Formula, Case, Functional, Remark, Shortest bond from adsorbate Cl to surface Al [Å], Shortest bond from adsorbate Al to surface F [Å], Largest change in Al-Cl bond length on adsorption [Å]
AlCl3 adsorbed on an amorphous Al2O3 surface carrying 7.2 F per nm², 0.90 intact molecules per nm², r2SCAN+rVV10, "one small patch, and a learned potential made the glass; the surface is metastable, as it has a lower form; a bond of the surface opens", 2.36, 1.79, 0.172